DFT results

Calculations on a rhenium atom occupying a magnesium lattice site in orthorhombic magnesium silicon nitride (with 12.5% rhenium) with r2SCAN0 (remark: doubtful) yield a computed max. energy gap near E_F of 2.863 eV. When undoped MgSiN2 (Pna21) is measured, the band gap is 5.6 eV (X-ray emission and absorption).

With hybrid DFT (HSE06), we obtain for a cadmium atom occupying a copper lattice site in CuScSe2 (space group P3m1) (1/9 substitution) a computed max. energy gap near E_F of 1.666 eV and a computed E_LUMO − E_HOMO of 0.000 eV.

With hybrid DFT (HSE06), we obtain for a gallium atom occupying a nickel lattice site in NiCaRb2F6 (space group Fm-3m) (1/4 substitution) a computed max. energy gap near E_F of 4.582 eV, a computed E_LUMO − E_HOMO of 0.000 eV, a total spin magnetic moment of the cell of 5 Bohr magnetons and a maximum local spin moment of 1.542 Bohr magnetons.

With HSE12, we obtain for Se substituting for S in a sheet of In2TeS (1 in 9) a computed max. energy gap near E_F of 1.975 eV and a computed E_LUMO − E_HOMO of 1.975 eV.

Calculations on a germanium atom occupying an aluminum lattice site (site 2 of 2) in ordered Ga0.4Al0.6P (space group C2) (1/9 substitution) with hybrid DFT (HSE06) yield a computed max. energy gap near E_F of 2.190 eV and a computed E_LUMO − E_HOMO of 0.000 eV.

With hybrid DFT (HSE06), we obtain for Te substituting for Ti in LiNbO3-type MgTiO3 (space group R3c) (1 in 8) a computed max. energy gap near E_F of 3.187 eV and a computed E_LUMO − E_HOMO of 3.187 eV. When undoped MgTiO3 (geikielite, R-3) is measured, the band gap is 3.7 eV.

Calculations on Ga6PAs2Sb3 (space group Cm) with hybrid DFT (HSE06) yield a computed max. energy gap near E_F of 0.663 eV and a computed E_LUMO − E_HOMO of 0.663 eV.

With PBE0, we obtain for Zr2Sn3S7Se3 (space group P1) a computed max. energy gap near E_F of 2.181 eV and a computed E_LUMO − E_HOMO of 2.181 eV.

With HSE06+D3(BJ), we obtain for a neutral Bi-on-Se antisite (6-fold site) in Bi2Sb2Se3Te3 (space group C2/m) (30-atom cell) a computed max. energy gap near E_F of 0.286 eV and a computed E_LUMO − E_HOMO of 0.000 eV.

Calculations on GaIn2BP4 (space group Pm) with r2SCANh yield a computed max. energy gap near E_F of 1.016 eV and a computed E_LUMO − E_HOMO of 1.016 eV.

With hybrid DFT (HSE06), we obtain for a sulfur atom occupying a tellurium lattice site in TlLaSeTe (space group R3m) (with 7.69% sulfur) a computed max. energy gap near E_F of 1.944 eV and a computed E_LUMO − E_HOMO of 1.944 eV.

Calculations on a lead atom occupying an arsenic lattice site in SrAs (space group P-6m2) (with 6.25% lead) with hybrid DFT (HSE06) yield a computed max. energy gap near E_F of 0.289 eV and a computed E_LUMO − E_HOMO of 0.000 eV.